DFT results

α-Al2O3 [R-3c], Ca on Al's site next to F on O's site, charge +2, spin 1, about C1 symmetry by PBEsol on HSE06 geometries → total spin-up minus spin-down population of the Al atoms -0.01 electrons, total spin-up minus spin-down population of the Ca atoms 0.03 electrons, total spin-up minus spin-down population of the F atoms 0.00 electrons, total spin-up minus spin-down population of the O atoms 1.98 electrons